According to transition-state theory on optB88-vdW//r2SCAN+rVV10, MoOCl4 adsorbed on a full inhibitor layer of butylphosphonic acid (bound by BuPO3H2 + OH* → PC4H10O3* + H2O; 3.4 per nm²) on a-SiO2 slab with 4.1 surface OH per nm² (1.45 nm² cell, gas at 10 Pa) (remark: not checked against measurements; one patch of a glass that a learned potential made; the slab has a lower form; with estimated vibrations) has a log10(equilibrium coverage) of the molecularly adsorbed species at 400 °C, as a fraction of sites and with reactions neglected of -6.8.